Computed values

| Crystal | Case | Method | Remark | ²H QCC (C_Q) [MHz] | Quadrupolar asymmetry parameter ηQ |
|---|---|---|---|---|---|
| InGaZnO4 in a low-density amorphous state at 5.53 g/cm³ | H atom (neighbours Zn at 1.71 Å (which has 4 O), In at 1.89 Å (5 O); nearest O at 2.46 and 2.55 Å) at interstitial H (charge -1; as H on metal; nearest metals Zn at 1.7 Å, In at 1.9 Å, Zn at 2.9 Å, In at 2.9 Å and In at 3.4 Å) | LAK on r²SCAN geometries | such values missed their lab check, which had only other elements; a learned potential made the glass; usually not the lowest form at this charge | 0.045 | 0.72 |